First-principles data

Calculations on C migration by the interstitial mechanism in Ni3Si (Pm-3m) (at the highest saddle for diffusion in three dimensions, C next to 4 Ni) with DFT-r2SCAN yield a lower vibrational energy ħω of C perpendicular to the migration path (host atoms fixed) of 45 meV and an energy ħω of the higher of the two C modes transverse to the diffusion path (frozen lattice) of 120 meV.